Computed values

Q: What does HSE give for Na2LuWO4(PO4) (Ibca)?
A: The calculated energy band gap is 6.46 eV.

Q: What does r²SCAN give for Pd5AuSb (P4/mmm)?
A: The calculated energy band gap is 0.00 eV.

Q: What does r²SCAN give for ScRh6SiP3 (P-6)?
A: The calculated energy band gap is 0.00 eV.

Task: estimate the HSE result for Ca3Th2HfP6 (C2/m).
Answer: calculated energy band gap 0.49 eV

Task: estimate the HSE result for Na2CaUSe4 (P2/m).
Answer: calculated energy band gap 2.24 eV

Q: What does HSE give for Ba10N5Cl4F (R-3m)?
A: The calculated energy band gap is 1.86 eV.

Q: What does HSE give for BaGeSe3 (P2_1/c)?
A: The calculated energy band gap is 2.50 eV.

Q: What does HSE give for Co(BF4)F (C2/c)?
A: The calculated energy band gap is 5.03 eV.